Simulation summary

[r2SCAN+rVV10] Cu3 K3 N2 (#166): magnetic moment = 0.0 μB per atom
[HSE06+D3] Cl6 In1 Mg2 Rb1 (#11): magnetic moment = 0.0 μB per atom
[r2SCAN] Ge2 K4 Si1 Te6 (#2): magnetic moment = 0.0 μB per atom
[r2SCAN] Se3 Ta2 (#11): magnetic moment = 0.0 μB per atom